Simulation summary

In₂Al₂P₃As (space group #156) by DFT (r2SCAN) → lattice constant a 4.048 Å, lattice constant c 13.34 Å
Ni2InSn (space group Pmm2), Ag substituting for Ni (site 1 of 4), 1 in 12 by DFT (r2SCAN) → lattice constant a 4.399 Å, lattice constant b 5.293 Å, lattice constant c 8.988 Å, mean distance from the doped site to its 10 nearest neighbours 2.718 Å, change in volume per atom 2.674 %
TiIrCoAl (space group P4mm), Cu substituting for Ir, 1 in 8 by DFT (r2SCAN) → lattice constant a 3.009 Å, lattice constant c 5.814 Å, mean distance from the doped site to its 14 nearest neighbours 2.765 Å, change in volume per atom -0.268 %
FeAu₃Al₂ (space group #123) by DFT (PBEsol) → lattice constant a 3.115 Å, lattice constant c 9.485 Å, density 12.64 g/cm³, mean distance to the nearest neighbour 2.687 Å, mean distance from Au to its 8 nearest neighbours 2.712 Å
Ga7AlP6As2 (space group Cmm2), Te substituting for As, 1 in 4 by DFT (r2SCAN) → lattice constant a 7.886 Å, lattice constant b 7.863 Å, lattice constant c 11.00 Å, mean distance from the doped site to its 4 nearest neighbours 2.660 Å, change in volume per atom 2.005 %
VNi₃Se₄ (space group #215), substitutional platinum on the nickel site (Pt_{Ni}), sublattice concentration 1/12 by DFT (PBEsol) → lattice constant a 5.355 Å, mean distance from the doped site to its 4 nearest neighbours 2.468 Å, change in volume per atom 1.618 %
CrNi₁₄Ga (space group #123) by DFT (r2SCAN) → lattice constant a 4.958 Å, lattice constant c 7.031 Å
MgZn2O3 (space group I4/mmm), In substituting for Zn, 1 in 10 by DFT (r2SCAN) → lattice constant a 3.041 Å, lattice constant c 12.95 Å, mean distance from the doped site to its 6 nearest neighbours 2.190 Å, change in volume per atom 4.089 %